otherwise H-saturated Si(111) surface, band of the Si-Si stretch of SiH bonded to two Cl and Si (mixed with the motion of the slab's own bonds; symmetric Si-Cl stretch of Cl bonded to Si; one mode per cell) at the reacting site after the step SiHCl3(g) → SiHCl2* + Cl* (at two neighbouring top atoms (bare Si and bare Si)), 1.2 nm² supercell; PBEsol (remark: the product may have lower forms; less sure, as it couples to atoms that were held); harmonic frequency 418 cm⁻¹
bare Mo(110) surface, band of the umbrella of CH3 bonded to Mo and Si (mixed with the antisymmetric deformation of CH3 bonded to Mo and Si; 3 modes per cell) at the reacting site after the step SiMe3(NMe2) → SiMe3* + NMe2*, 1.1 nm² supercell; PBEsol (remark: such values missed their lab check in r2SCAN+rVV10; the product may have lower forms); intensity-weighted ⟨ν̃_harm⟩ 1281 cm⁻¹
amorphous HfO2 with 6.7 OH per nm², gain peak (mostly the O-H stretch of weakly hydrogen-bonded OH bonded to two Hf) in the infrared difference spectrum (after less before, reacting groups only, field normal to the surface, 20 cm-1 line width) of the step O-H* + SiMe3(NMe2) → O-SiMe3* + HNMe2, 1.2 nm² cell; r2SCAN+rVV10 (remark: such values missed their lab check in r2SCAN+rVV10; one small patch, and a learned potential made the glass; the product may have lower forms); harmonic frequency 3802 cm⁻¹
β-phase Si<sub>3</sub>N<sub>4</sub> (0001) surface with areal densities of 6.0 NH<sub>2</sub>/nm² and 6.0 NH/nm², band of the symmetric N-H stretch of weakly hydrogen-bonded NH2 bonded to Hf and Si (2 modes per cell) at the reacting site after the step N-H* + N-HfCl3* → (N)2HfCl2* + HCl (earlier: HfCl4 binds at N-H and loses Cl as HCl), 1.5 nm² supercell; rev-vdW-DF2 (remark: such values missed their lab check in r2SCAN+rVV10; the product may have lower forms); intensity-weighted ⟨ν̃_harm⟩ 3292 cm⁻¹
ZnO, missing O atom neighboring a S dopant on an O site, charge 0, Cs symmetry, local vibrational mode: the 2nd highest of 3, in a phonon gap; PBEsol at r2SCAN's lattice (remark: its lab check passed, but had no case like this); harmonic vibrational frequency 341 cm⁻¹
OH-terminated α-Al<sub>2</sub>O<sub>3</sub>(0001) with 15.3 bridging OH nm⁻², band of the bend of OH bonded to two Al and Hf (the higher in wavenumber of 2 such; one mode per cell) at the reacting site after the step O-H* + O-Hf(OH)3* → (O)2Hf(OH)2* + H2O (earlier: HfCl4 binds at O-H and loses Cl as HCl, then H2O replaces the grafted group's Cl with OH, releasing HCl (three times)), 1.4 nm² supercell; r2SCAN+rVV10 (remark: such values missed their lab check in r2SCAN+rVV10; the product may have lower forms); harmonic frequency 1051 cm⁻¹; harmonic vibrational frequency upon H-to-D isotopic substitution 788 cm⁻¹
hydroxylated h-La<sub>2</sub>O<sub>3</sub>(0001) slab carrying 10.0 OH groups per nm², band of the antisymmetric La-O stretch of O bonded to Hf and three La (one mode per cell) at the reacting site after the step O-H* + O-HfCl3* → (O)2HfCl2* + HCl (earlier: HfCl4 binds at O-H and loses Cl as HCl), 1.2 nm² supercell; rev-vdW-DF2 (remark: such values missed their lab check in r2SCAN+rVV10; one of several forms of this termination; the product may have lower forms); harmonic frequency 462 cm⁻¹
hydroxylated (101) face of α-cristobalite SiO<sub>2</sub> with 4.9 OH nm⁻² present as single silanols, gain peak (mostly the C-H stretch of CH bonded to two C and Ru; the lower in wavenumber of 2 such) in the infrared difference spectrum (after less before, reacting groups only, field normal to the surface, 20 cm-1 line width) of the step Ru(chd)(CO)3 → Ru(chd)(CO)2* + CO (chd = 1,3-cyclohexadiene), 1.6 nm² supercell; r2SCAN+rVV10 (remark: such values missed their lab check in r2SCAN+rVV10; the product may have lower forms); harmonic frequency 3119 cm⁻¹
wurtzite GaN [P63mc], B on Ga's site next to Mn on Ga's site, charge 0, C1 symmetry, local vibrational mode: the 9th highest of 9, in a phonon gap; r2SCAN (remark: its lab check passed, but had no case like this); harmonic vibrational frequency 416 cm⁻¹; harmonic vibrational frequency with the defect's ¹¹B replaced by ¹⁰B 418 cm⁻¹
cubic Y<sub>2</sub>O<sub>3</sub>, Si dopant on an Y site neighboring a Ge dopant on an Y site, charge -2, C1 symmetry, local vibrational mode: the 3rd highest of 3, mainly a stretch of O-Si; r2SCAN (remark: its lab check passed, but had no case like this); harmonic vibrational frequency 709 cm⁻¹; harmonic frequency with the defect's ²⁸Si replaced by ³⁰Si 704 cm⁻¹; harmonic wavenumber after ¹⁶O → ¹⁸O isotopic substitution of one oxygen atom 1.70 Å from the defect's silicon 690 cm⁻¹
GaP, O dopant on a P site neighboring a Mg dopant on a Ga site, charge -1, Cs symmetry, local vibrational mode: the 3rd highest of 3, in a phonon gap; r2SCAN (remark: its lab check passed, but had no case like this); harmonic vibrational frequency 282 cm⁻¹; vibrational wavenumber in the harmonic approximation using a cell with 64 sites and a single k point 281 cm⁻¹; harmonic wavenumber after ¹⁶O → ¹⁸O isotopic substitution of the defect's oxygen 281 cm⁻¹; harmonic mode frequency ω (defect Mg as ²⁶Mg instead of ²⁴Mg) 279 cm⁻¹
ruthenium(0001) carrying a quarter monolayer of oxygen in hcp hollows, (2×2), band of the antisymmetric C-H stretch of CH3 bonded to Ru (2 modes per cell) at the reacting site after the step Pt(MeCp)Me3 → Pt(MeCp)Me2* + Me*, 1.0 nm² supercell; PBEsol (remark: such values missed their lab check in r2SCAN+rVV10; the product may have lower forms); intensity-weighted ⟨ν̃_harm⟩ 3014 cm⁻¹
molybdenite (MoS<sub>2</sub>) [P6<sub>3</sub>/mmc, no. 194], Ta dopant on a Mo site neighboring a N dopant on a S site, 2H polytype, at the measured lattice, charge -1, Cs symmetry, local vibrational mode: the 2nd highest of 3; r2SCAN; harmonic vibrational frequency 591 cm⁻¹; ν̃_harm (¹⁴N → ¹⁵N at the defect's N) 573 cm⁻¹
C [Fd-3m, no. 227], H at an interstitial site neighboring Be at a substitutional site, charge 0, Cs symmetry, local vibrational mode: the 2nd highest of 3; RPBE at r2SCAN's lattice (remark: may depend on the cell's size and k-points); harmonic vibrational frequency 2151 cm⁻¹
diamond-cubic Ge [Fd-3m], P on Ge's site next to S on Ge's site, at the measured lattice, charge +1, C3v symmetry, local vibrational mode: the 2nd highest of 2, 2-fold degenerate; RPBE; vibrational wavenumber in the harmonic approximation using a cell with 64 sites and a single k point 304 cm⁻¹
3C-SiC [F-43m], interstitial N, 3C polytype, charge 0, C2v symmetry, local vibrational mode: the 3rd highest of 4; HSE06 at r2SCAN's lattice; harmonic vibrational frequency 1039 cm⁻¹
adsorbate-free GaAs(110), gain peak (mostly the symmetric C-H stretch of CH3 bonded to N) in the infrared difference spectrum (after less before, reacting groups only, field normal to the surface, 20 cm-1 line width) of the step SiMe3(NMe2) → SiMe3* + NMe2*, 1.4 nm² supercell; r2SCAN+rVV10 (remark: the product may have lower forms); harmonic frequency 2923 cm⁻¹
ordered Hf<sub>0.5</sub>Zr<sub>0.5</sub>O<sub>2</sub> [Pc, no. 7], W dopant on a Hf site neighboring a C dopant on an O site, polar orthorhombic phase, Hf and Zr in alternate (001) planes, charge -1, at a 3-fold site of O, C1 symmetry, local vibrational mode: the only one, mainly a stretch of W-C; r2SCAN (remark: its lab check passed, but had no case like this); harmonic vibrational frequency 1031 cm⁻¹; vibrational frequency in the harmonic approximation with the defect's C labelled as ¹³C rather than ¹²C 993 cm⁻¹
Si<sub>0.5</sub>Ge<sub>0.5</sub>(100) in which the dimer Si carries OH and the dimer Ge carries H, alternating sides along the row, band of the Ge-H stretch of GeH bonded to three Si (one mode per cell) at the reacting site after the step O-H* + HfCl4 → O-HfCl3* + HCl, 1.2 nm² supercell; r2SCAN+rVV10 (remark: one random arrangement of the alloy; the product may have lower forms); harmonic frequency 2081 cm⁻¹; anharmonic vibrational frequency in the Morse approximation 2001 cm⁻¹; harmonic vibrational frequency upon H-to-D isotopic substitution 1482 cm⁻¹
bare Ir(111) surface, gain peak (mostly the scissor of CH2 bonded to C and Ir) in the infrared difference spectrum (after less before, reacting groups only, field normal to the surface, 20 cm-1 line width) of the step ZnEt* → Zn* + Et* (earlier: ZnEt2 dissociates at its bond to Et), 1.0 nm² supercell; r2SCAN+rVV10 (remark: such values missed their lab check in r2SCAN+rVV10; noisy force constants; the product may have lower forms); harmonic frequency 1417 cm⁻¹
2H-WS2 [P63/mmc], C on S's site next to C on S's site, 2H polytype, at the measured lattice, charge -1, D3h symmetry, local vibrational mode: the highest of 5, shared by the defect's C and C, 2-fold degenerate; RPBE; harmonic vibrational frequency 707 cm⁻¹
cubic Sc<sub>2</sub>O<sub>3</sub> [Ia-3, no. 206], H at an interstitial site neighboring a missing O atom, charge 0, C1 symmetry, local vibrational mode: the 2nd highest of 2; RPBE at r2SCAN's lattice (remark: the H fills the vacancy); harmonic vibrational frequency 986 cm⁻¹
alpha-SnO, H at an interstitial site neighboring H at an interstitial site, charge +2, C1 symmetry, local vibrational mode: the 2nd highest of 6, mainly a stretch of O-H; r2SCAN (remark: the structure may be metastable in r2SCAN); harmonic vibrational frequency 3246 cm⁻¹; harmonic LVM frequency ω after D substitution of both H atoms in the defect 2364 cm⁻¹; harmonic wavenumber after ¹⁶O → ¹⁸O isotopic substitution of one oxygen atom 0.99 Å from the defect's hydrogen 3235 cm⁻¹
AlN, native N interstitial neighboring a Sc dopant on an Al site, charge +2, C1 but nearly Cs symmetry, local vibrational mode: the only one, mainly a stretch of N-N; PBEsol at r2SCAN's lattice; harmonic vibrational frequency 1758 cm⁻¹
bare W(110), band of the umbrella of CH3 bonded to N (mixed with the antisymmetric deformation of CH3 bonded to Si and W; 2 modes per cell) at the reacting site after the step SiMe3(NMe2) → SiMe3* + NMe2*, 1.1 nm² cell; rev-vdW-DF2 (remark: such values missed their lab check in r2SCAN+rVV10; the product may have lower forms); intensity-weighted ⟨ν̃_harm⟩ 1400 cm⁻¹
a-InGaZnO<sub>4</sub> (6.9 OH/nm²), band of the bend of OH bonded to Ga (the lower in wavenumber of 2 such; one mode per cell) at the reacting site before the step O-H* + Si(OEt)4 → O-Si(OEt)3* + EtOH, 1.2 nm² supercell; r2SCAN+rVV10 (remark: such values missed their lab check in r2SCAN+rVV10; one small patch, and a learned potential made the glass); harmonic frequency 827 cm⁻¹